* Ca3N2 (C2/m), (100) surface, 12.1 Å film: HSE12s E_vac − E_VBM 2.9 eV